Calculated properties

Within r2SCAN+D3(BJ)-ATM, In_As⁰ (site 2 of 2) in monoclinic As2In6N3P (No. 8) (36-atom cell) is found to have a computed energy gap between occupied and unoccupied states of 0.000 eV.